Computed values

r2SCAN on HSE06 geometries predicts that the carbon–fluorine complex (C_{O}–F_{i}) in monoclinic HfO2 [P21/c] (charge 0, spin 1/2, on the O site with 3 Hf at a mean 2.08 Å, about C1 symmetry, nucleus: O with 1 C at 1.44 Å and 3 Hf at 2.11 to 2.21 Å, 1.44 Å from the atom with the most spin) (remark: a lower, rearranged state exists; in a test radical the isotropic part was over 25% off the all-electron value) has an isotropic part of the ¹⁷O hyperfine tensor of -26.9 MHz and an anisotropic ¹⁷O hyperfine coupling constant b (A∥ = a + 2b) of -17.0 MHz.

PBEsol on HSE06 geometries gives an oxygen vacancy defect (v_{O}) in α-quartz SiO2 (charge -1, spin 1/2, about C1 symmetry, nucleus: O with 2 Si at 1.60 to 1.61 Å, 3.79 Å from the atom with the most spin) (remark: a lower, rearranged state exists) an isotropic part of the ¹⁷O hyperfine tensor of -11.1 MHz, an anisotropic ¹⁷O hyperfine coupling constant b (A∥ = a + 2b) of -0.66 MHz, a ¹⁷O NQCC of -5.28 MHz and a spin density integrated over the atom's Voronoi cell of 0.022 electrons.